| Compound | Space group | System | Functional | Remark | Highest Γ-point phonon frequency [cm^-1] |
|---|---|---|---|---|---|
| CuAgHgSnSe2Te2 | C2 | ε_biax = +1.6% in the (010) plane | PBEsol | without LO-TO splitting | 197 |
| MgZn5S2Se4 | Cm | - | PBEsol | without LO-TO splitting | 347 |
| HfZrIn intermetallic | P4/nmm | - | MACE-MPA-0 (machine-learned potential) | without LO-TO splitting | 158 |
| Ge7Si3 | R3m | - | Tersoff (force field) | without LO-TO splitting | 499 |
| silver zinc tin sulfide (Ag2ZnSnS4) | I-42m | ε_biax = +1% in the (001) plane | CAM-B3LYP | without LO-TO splitting | 345 |
| barium vanadium nickel arsenide (BaVNiAs2) | I-4m2 | using the BaVNiP2 cell parameters | r2SCAN | without LO-TO splitting | 340 |
| Ba4S3O | C2/m | on the lattice of Ra4S3O | r2SCAN | without LO-TO splitting | 257 |
| Sc2AsO2 | I4/mmm | - | SevenNet-l3i5 (machine-learned potential) | without LO-TO splitting | 537 |
| Rb2CdZrO4 | I-4 | - | r2SCAN | without LO-TO splitting | 730 |
| In5Ga2AsSb6 | R3m | - | PBEsol | without LO-TO splitting | 234 |
| K3SbSe3 | R3m | using the K3SbTe3 cell parameters | r2SCAN | without LO-TO splitting | 214 |
| Hg2SSe | P3m1 | - | Stillinger-Weber (force field) | without LO-TO splitting | 339 |